Mo(N(CH$_{3}$)$_{2}$)4* → Mo(CH$_{3}$NCH$_{2}$)(N(CH$_{3}$)$_{2}$)3* + H* on O-precovered Mo(110) (11.4 O/nm²), lateral cell area: 1.75 nm²
functional: harmonic transition-state theory on optB88-vdW//rev-vdW-DF2
remark: the same calculation in rev-vdW-DF2 missed its lab check on clean surfaces' barriers; the layer has a lower arrangement that the search missed; any barrier to entering the layer is left out; may be too fast, as any rise to the separated fragments isn't counted
log10 γ (reaction probability per gas-phase collision with the surface, no blocking by the layer, 300 °C): 0.0

reaction HCOOH* → HCO* + OH* on Ru(0001) precovered with 1.3 PhEt per nm², 1.59 nm² cell, PhEt: ethylbenzene
functional: harmonic transition-state theory on RPBE//rev-vdW-DF2
remark: any barrier to entering the layer is left out
log10 γ (reaction probability per gas-phase collision with the surface, no blocking by the layer, 300 °C): -8.6